Calculated properties

DFT (r2SCAN) run on Zn2InRuO6 (No. 15) finished: electrons per atom (filled shells, Zn 3d) = 9.9, band centre from the valence band top (filled shells, Zn 3d) = -5.08 eV, electrons per atom (filled shells, In 5s) = 0.5, band centre from the valence band top (filled shells, In 5s) = -5.48 eV, electrons per atom (filled shells, In 5p) = 0.7, band centre from the valence band top (filled shells, In 5p) = -4.19 eV